crystal, system, theory, remark, C 1s XPS binding energy referred to the vacuum level of the surface before adsorption and calibrated to a single measured peak [eV]
amorphous SiO2 with a surface OH density of 4.1 nm⁻², "C atom (bonded to 3 H and C; one of 2 alike) of intact adsorbed AlMe2(OiPr), at a coverage of 0.69/nm²", r2SCAN ΔSCF on r2SCAN+rVV10 geometries, "its lab check passed, but had no case like this; one small patch, and a learned potential made the glass; the surface is metastable, as it has a lower form; at best metastable, as a reacted form is lower", 290.56